The reaction H(surface) + HCl(g) → Cl(surface) + H2(g) on Si(110), with one H on each top Si atom, after replacing 7.2 H per nm² by Cl (1.25 nm² cell) was studied in rev-vdW-DF2//r²SCAN+rVV10 (remark: r2SCAN+rVV10 missed its lab check on metals), where its mean energy change of the reaction on going from zero to this coverage equals -0.71 eV and its mean energy change of the reaction on going from 4.8 nm⁻² to this coverage equals -0.52 eV.